Calculated properties

Within r2SCAN+rVV10, aluminum (100) surface, bare before adsorption, with 0.8 × 10¹⁴ Cl atoms/cm² adsorbed (1.27 nm² cell) (remark: from a provisional projection) is found to have a back-bond strength as mean ICOHP before modification, Al–Al bonds that stay intact at surface Al bonding to 1 added Cl of -2.06 eV and a mean ICOHP of remaining aluminum–aluminum back bonds after the modification at surface Al attached to 1 added Cl of -1.85 eV.

Within ωB97M-V//ωB97X-D3(BJ), the unimolecular decomposition BClBr₂⁻ → Cl + BBr₂⁻ in vacuum (remark: not checked against measurements) is found to have an E_diss at 0 K of 4.11 eV.

An In atom (bonded to 5 O; to 6 O without the defect; 3.76 Å from the defect) at interstitial H (charge +1; as a hydroxyl; nearest metals Ga at 2.4 Å, In at 2.6 Å, Ga at 2.8 Å, Ga at 2.9 Å and Zn at 3.0 Å) in InGaZnO₄ (amorphous) was studied in HSE06 on r2SCAN geometries (remark: such values missed their lab check, which had only other elements; a learned potential made the glass; includes a lasting rearrangement of the glass), where its C_Q (e²qQ/h) of ¹¹⁵In equals 156 MHz.

the reaction N(CH3)2* → CH3NCH2* + H* on Si/Ti-terminated C54-TiSi2(131) (axes a < b < c) was studied in r2SCAN+rVV10//rev-vdW-DF2 (remark: the same calculation in rev-vdW-DF2 missed its lab check), where its activation energy from the adsorbed reactant equals 1.05 eV.

tetragonal (P42/nmc) ZrO2 with Lu on 12.5% of the cation sites and Nb on 12.5% of the cation sites (stress-free, one quasi-random Zr24Lu4Nb4O64 cell) was studied in r2SCAN+rVV10 (remark: not checked against measurements), where its mean optical dielectric constant equals 5.10.

Within r2SCAN+rVV10, an unsupported (112) nanosheet comprising 8 cationic layers of t-HfO₂ (P42/nmc) (indexed on a 3.6 × 3.6 × 5.2 Å cell, with 3 × (O replaced by 2 F) on each face per 36 Å² cell) (remark: not checked against measurements; the film left that phase as it relaxed, and what it became depends on the search; the k-mesh can miss a band edge) is found to have an E_vac − E_VBM averaged over both surfaces of 9.91 eV, an E_vac − E_CBM averaged over both faces of 4.58 eV and a calculated band gap (counting any surface states) of 5.34 eV.

the gas-phase dissociative electron attachment e⁻ + SiMe2I → SiMeI⁻ + CH3 was studied in r2SCAN-D4//ωB97X-D3(BJ) (remark: not checked against measurements), where its thermochemical threshold at 0 K equals 1.14 eV.

Within LAK on r2SCAN geometries, an O atom (bonded to 3 Ga; 2.12 Å from the defect) at interstitial H (charge +1; as a hydroxyl; nearest metals Ga at 2.4 Å, In at 2.5 Å, Ga at 2.5 Å, Zn at 2.6 Å and Ga at 2.9 Å) in amorphous multicomponent oxide with In, Ga and Zn cations in a mole ratio of 2:2:1 (remark: such values missed their lab check; a learned potential made the glass) is found to have a ¹⁷O quadrupolar coupling constant C_Q of 5.19 MHz.

The reaction HCl(g) → Cl(surface) + 1/2 H2(g) on originally adsorbate-free NiSi(010) (space group setting Pnma, shortest cell edge b) after an uptake of 7.1 Cl atoms/nm² (1.13 nm² cell) was studied in rev-vdW-DF2//r2SCAN+rVV10 (remark: not checked against measurements; a rebuilt layer, which a real surface needn't reach; the starting surface has a lower form), where its coverage-averaged reaction energy, 0 → this coverage equals -1.15 eV.

Within r2SCAN on HSE06 geometries, a Ge monovacancy paired with a Si monovacancy in zincblende SiGe (an ordered alloy, charge -2, spin 1, about Cs symmetry, nucleus: Si with 3 Ge at 2.41 to 2.51 Å, 4.33 Å from the atom with the most spin, mean of 2 alike) (remark: the isotropic part lacks core polarization) is found to have a ²⁹Si Fermi contact term of -26.1 MHz and an anisotropic ²⁹Si hyperfine constant b (A∥ = a + 2b) of -1.90 MHz.

Within PBE0-D3(BJ)//ωB97X-D3(BJ), the gas-phase reaction Al(CH3)3 + Si(OH)3(Si(OH)3) → Al(Si(OH)3)(CH3)2 + Si(OH)3(CH3) (second reactant: a molecular model of an oxygen vacancy, which is an Si-Si bond; surface modeled: silica) (remark: not checked against measurements; another of the model's groups binds in the highest saddle, which may lie too low) is found to have a singlet TS enthalpy at 298 K with respect to the isolated reactants (step 2 of 2) of 49.3 kJ/mol.

Y-substituted wurtzite Al₀.₆₇Sc₀.₃₃N (8.33% cation-site substitution) ((0001) film at +1% biaxial strain, one quasi-random Al28Sc16Y4N48 cell) was studied in r2SCAN+rVV10, where its effective number of nearest neighbors of Al equals 4.0, its d_mean(Al), bond length equals 1.922 Å, its effective number of nearest neighbors of Sc equals 4.1, its d_mean(Sc), bond length equals 2.097 Å, its effective number of nearest neighbors of Y equals 4.2 and its d_mean(Y), bond length equals 2.226 Å.

An N atom (in C7H13N2Zr; bonded to 2 C and Zr; accepting an H bond from N) of the adsorbed product of the step N-Zr(C5H5)(NMe2)2* + NH3 → N-Zr(C5H5)(NH2)(NMe2)* + HNMe2 (earlier: ZrCp(NMe2)3 binds at N-H and loses NMe2 as HNMe2) on β-Si₃N₄(0001) surface with 6.0 NH₂ and 6.0 NH groups per nm² (coverage 0.67 per nm²) was studied in HSE06 ΔSCF on r2SCAN+rVV10 geometries (remark: not checked against measurements; the product may have lower forms), where its N 1s XPS peak shift on the binding-energy scale, referenced to the N site bonded to 2 C and Zr in the gas-phase ZrCp(NMe2)3 precursor equals -1.17 eV.

Within B3LYP-D4/C-PCM, the aqueous cleavage of the Si-Si bond of Si(SiH3)(NH2)(OH)-SiH3 (a cluster model of silicon with nitrogen) by OH⁻ (3 further explicit waters, etchant at 1 mol/L, associative path) (remark: this method missed its lab check) is found to have a rise in G at 25 °C evaluated between the same two points as the ωB97M-V barrier of 60.9 kJ/mol.

Zr interstitial migration in CuAu-I ordered InGaAs₂ (an ordered alloy, path: the lowest for long-range travel within one plane, charge +2) was studied in r²SCAN (remark: not checked against measurements), where its migration barrier E_m equals 1.08 eV, its activation volume for migration (positive when the barrier increases with pressure) equals -7.9 Å3, its strain derivative of the migration barrier for biaxial strain in the (001) plane (tensile positive) equals 51 meV/%, its minimum strain derivative of the migration barrier over orientations, for tensile strain under uniaxial stress along [100] of the tetragonal cell equals 18 meV/% and its largest (most positive) strain coefficient of the migration barrier over all orientations, uniaxial tension along tetragonal [100] equals 32 meV/%.

An unsupported (111) film with a thickness of 0.71 nm, made of Al-Sc compound Al₃Sc (space group Pm3̄m) (3 atomic layers, with 3.5 Cl atoms/nm² adsorbed in an ordered layer on the top face, 300 K, current along [10-1]) was studied in RPBE on rescaled r2SCAN geometries (remark: not checked against measurements), where its ballistic-limit G/W (chemical potential shift Δμ = -0.2 eV) equals 3.43 G₀/nm, its ballistic-limit G/W (chemical potential shift Δμ = -0.1 eV) equals 2.49 G₀/nm, its ballistic-limit G/W (chemical potential shift Δμ = +0.1 eV) equals 3.52 G₀/nm and its ballistic-limit G/W (chemical potential shift Δμ = +0.2 eV) equals 3.21 G₀/nm.